Computed values

Formula & Space group & System & Functional & Result \\
\hline
(11$\bar{2}$0)-oriented Al1 As1 P1 Tl1 surface & P3m1 & 10.3 Å thick & PET-OMAD-S (machine-learned potential) & surface energy 0.44 J/m^2 \\
As1 Ga2 In1 P2 & - & (100)-oriented slab, thickness: approx. 8 Å, indexing: ordered cell, substitution: N for outermost As & HSE06@PBE & ionization potential 5.65 eV \\